{"compound": "half-Heusler VFeSb(100) slab", "system": "outermost layer half a plane of Fe, subsurface VSb", "method": "r2SCAN meta-GGA", "outer atoms move out from slab middle (Fe) [Å]": -0.17}
{"compound": "Ca₃Ga₃TaSi₂O₁₄(10-10) slab", "space_group": "P321, No. 150", "system": "outermost layer O, subsurface Ca", "method": "r2SCAN meta-GGA", "outer atoms move out from slab middle (O) [Å]": -0.13}
{"compound": "Bi2OS2", "space_group": "P4/nmm", "system": "(001) surface, ending in S over Bi", "method": "r²SCAN+rVV10", "outer atoms move out from slab middle (S) [Å]": -0.04}
{"compound": "Cs₃Co(NO₂)₆(100) slab", "space_group": "Fm-3, No. 202", "system": "outermost layer half a plane of Cs, subsurface 2 O", "method": "r²SCAN+U", "outer atoms move out from slab middle (Cs) [Å]": -0.34}
{"compound": "Pt₅Ga₃(010) slab", "space_group": "Cmmm, No. 65", "system": "outermost layer half a plane of Pt, subsurface Ga", "method": "r2SCAN meta-GGA", "outer atoms move out from slab middle (Pt) [Å]": -0.21}
{"compound": "magnetoplumbite-type SrGa₁₂O₁₉(10-10) slab", "system": "outermost layer Sr (out of SrGa₆O₂), subsurface O, half a plane of O, Ga₆O₂ (out of SrGa₆O₂) and 2 O", "method": "r2SCAN meta-GGA", "outer atoms move out from slab middle (Sr) [Å]": -0.17}
{"compound": "full-Heusler Co₂FeAl(110) slab", "system": "outermost layer Co₂FeAl, subsurface Co₂FeAl", "method": "r2SCAN meta-GGA", "outer atoms move out from slab middle (Fe) [Å]": -0.09, "outer atoms move out from slab middle (Al) [Å]": 0.05, "outer atoms move out from slab middle (Co) [Å]": 0.01}
{"compound": "CaBiVO₅(010) slab", "space_group": "Pbca, No. 61", "system": "outermost layer Bi, subsurface O", "method": "r2SCAN meta-GGA", "outer atoms move out from slab middle (Bi) [Å]": -0.12}